We ran DFT-PBEsol on IrGe in Pnma, No. 62 and found that its phonon-limited resistivity at 300 K along the best direction, with spin-orbit coupling is 24.58 μΩ cm, its ratio of the highest to the lowest resistivity by direction, with spin-orbit coupling is 3.96, its phonon-limited resistivity at 77 K by Ziman's formula, with spin-orbit coupling is 9.03 μΩ cm, its rise of the phonon-limited resistivity with temperature at 300 K, with spin-orbit coupling is 0.347 % per K, its Drude lifetime of the electrons at 300 K, with spin-orbit coupling is 5.5 fs and its plasma energy in PBEsol, with spin-orbit coupling is 4.50 eV.
When zirconium thallium carbide MAX phase is calculated with DFT-PBEsol, the phonon-limited resistivity at 300 K along the best direction, with spin-orbit coupling is 12.14 μΩ cm, the ratio of the highest to the lowest resistivity by direction, with spin-orbit coupling is 7.00, the phonon-limited resistivity at 77 K by Ziman's formula, with spin-orbit coupling is 2.39 μΩ cm, the rise of the phonon-limited resistivity with temperature at 300 K, with spin-orbit coupling is 0.392 % per K, the Drude lifetime of the electrons at 300 K, with spin-orbit coupling is 21.7 fs and the plasma energy in PBEsol, with spin-orbit coupling is 3.64 eV.
When Bi₂La₃Te in Immm, No. 71 is calculated with DFT-PBEsol, the phonon-limited resistivity at 300 K along the best direction, with spin-orbit coupling is 28.06 μΩ cm, the ratio of the highest to the lowest resistivity by direction, with spin-orbit coupling is 1.12, the phonon-limited resistivity at 77 K by Ziman's formula, with spin-orbit coupling is 5.90 μΩ cm, the rise of the phonon-limited resistivity with temperature at 300 K, with spin-orbit coupling is 0.346 % per K, the Drude lifetime of the electrons at 300 K, with spin-orbit coupling is 17.0 fs and the plasma energy in PBEsol, with spin-orbit coupling is 3.13 eV.
When Ag3Cd in I4/mmm is calculated with DFT-PBEsol, the phonon-limited resistivity at 300 K along the best direction, with spin-orbit coupling is 2.74 μΩ cm, the ratio of the highest to the lowest resistivity by direction, with spin-orbit coupling is 1.01, the phonon-limited resistivity at 77 K by Ziman's formula, with spin-orbit coupling is 0.56 μΩ cm, the rise of the phonon-limited resistivity with temperature at 300 K, with spin-orbit coupling is 0.345 % per K, the Drude lifetime of the electrons at 300 K, with spin-orbit coupling is 21.1 fs and the plasma energy in PBEsol, with spin-orbit coupling is 9.17 eV.
We ran DFT-PBEsol on Y2Ir3Al in R-3m and found that its phonon-limited resistivity at 300 K along the best direction, with spin-orbit coupling is 23.32 μΩ cm, its ratio of the highest to the lowest resistivity by direction, with spin-orbit coupling is 3.03, its phonon-limited resistivity at 77 K by Ziman's formula, with spin-orbit coupling is 7.88 μΩ cm, its rise of the phonon-limited resistivity with temperature at 300 K, with spin-orbit coupling is 0.352 % per K, its Drude lifetime of the electrons at 300 K, with spin-orbit coupling is 10.7 fs and its plasma energy in PBEsol, with spin-orbit coupling is 3.29 eV.
When PtTa in P4/mmm, No. 123 is calculated with DFT-PBEsol, the phonon-limited resistivity at 300 K along the best direction, with spin-orbit coupling is 10.96 μΩ cm, the ratio of the highest to the lowest resistivity by direction, with spin-orbit coupling is 1.04, the phonon-limited resistivity at 77 K by Ziman's formula, with spin-orbit coupling is 1.85 μΩ cm, the rise of the phonon-limited resistivity with temperature at 300 K, with spin-orbit coupling is 0.356 % per K, the Drude lifetime of the electrons at 300 K, with spin-orbit coupling is 10.8 fs and the plasma energy in PBEsol, with spin-orbit coupling is 6.38 eV.
We ran DFT-PBEsol on Pt2In3 in P-3m1 and found that its phonon-limited resistivity at 300 K along the best direction, with spin-orbit coupling is 8.82 μΩ cm, its ratio of the highest to the lowest resistivity by direction, with spin-orbit coupling is 2.02, its phonon-limited resistivity at 77 K by Ziman's formula, with spin-orbit coupling is 2.21 μΩ cm, its rise of the phonon-limited resistivity with temperature at 300 K, with spin-orbit coupling is 0.344 % per K, its Drude lifetime of the electrons at 300 K, with spin-orbit coupling is 18.3 fs and its plasma energy in PBEsol, with spin-orbit coupling is 5.02 eV.
When IrScSi in Pnma, No. 62 is calculated with DFT-PBEsol, the phonon-limited resistivity at 300 K along the best direction, with spin-orbit coupling is 65.62 μΩ cm, the ratio of the highest to the lowest resistivity by direction, with spin-orbit coupling is 1.93, the phonon-limited resistivity at 77 K by Ziman's formula, with spin-orbit coupling is 10.51 μΩ cm, the rise of the phonon-limited resistivity with temperature at 300 K, with spin-orbit coupling is 0.383 % per K, the Drude lifetime of the electrons at 300 K, with spin-orbit coupling is 17.5 fs and the plasma energy in PBEsol, with spin-orbit coupling is 1.88 eV.